Computed values

compound; space group; case; functional; remark; result
HfSiO4; No. 141; point defect Mo_Hf; DD-RSH-CAM; -; 300 K emission peak width (FWHM) for capture of a VBM hole by the -1 charge state 0.79 eV
Si2ON2; Cmc21; C on N's site; DD-RSH-CAM; this method missed its lab check on levels; emission FWHM at room temperature for electron capture in charge state 0 0.81 eV
GaAs; -; point defect Ta_i; hybrid DFT (HSE06); "a lower state may be missing; this method missed its lab check on levels"; 300 K emission peak width (FWHM) for capture of a VBM hole by the +1 charge state 0.26 eV
B-Ta2O5; No. 15; point defect Ga_Ta; DD-RSH-CAM; -; emission FWHM at room temperature for electron capture in charge state -1 0.86 eV
2H-WS2; No. 194; point defect P_i; DD-RSH-CAM; "a lower state may be missing; this method missed its lab check on levels"; emission FWHM at room temperature for electron capture in charge state 0 0.16 eV
HfZrO4; Cmmm; Gd on Hf's site; DD-RSH-CAM; "a lower state may be missing; this method missed its lab check on levels"; emission FWHM at room temperature for electron capture in charge state 0 0.76 eV
ferroelectric LiTaO3; R3c; Y on Li's site; DD-RSH-CAM; -; 300 K emission peak width (FWHM) for capture of a VBM hole by the +1 charge state 0.65 eV
α-quartz SiO2; -; point defect Zn_Si; DD-RSH-CAM; -; emission FWHM at room temperature for electron capture in charge state -1 0.95 eV
cubic TiSrO3; -; point defect Mo_Ti; DD-RSH-CAM; -; 300 K emission peak width (FWHM) for capture of a VBM hole by the +1 charge state 0.76 eV
alpha-Al2O3; -; point defect Ce_Al; hybrid DFT (HSE06); not checked against measurements; emission FWHM at room temperature for electron capture in charge state +1 0.80 eV
ZrO2; P42/nmc; interstitial Ru; hybrid DFT (HSE06); "a lower state may be missing; this method missed its lab check on levels"; emission FWHM at room temperature for electron capture in charge state +3 0.64 eV
zinc-blende AlAs; F-43m; interstitial Cr; DD-RSH-CAM; "a lower state may be missing; a charge may not be stable; this method missed its lab check on levels"; emission FWHM at room temperature for electron capture in charge state +2 0.27 eV
3C-SiC; No. 216; point defect Mg_Si; hybrid DFT (HSE06); -; emission FWHM at room temperature for electron capture in charge state -1 0.44 eV
InAl7N8; Cm; Cr on In's site, an ordered alloy; hybrid DFT (HSE06); this method missed its lab check on levels; 300 K emission peak width (FWHM) for capture of a VBM hole by the 0 charge state 0.64 eV
normal spinel Al2MgO4; -; point defect Cr_Al; DD-RSH-CAM; this method missed its lab check on levels; 300 K emission peak width (FWHM) for capture of a VBM hole by the -1 charge state 0.91 eV
alpha-AlF3; R-3c; interstitial O; DD-RSH-CAM; "a lower state may be missing; this method missed its lab check on levels"; 300 K emission peak width (FWHM) for capture of a VBM hole by the -1 charge state 1.33 eV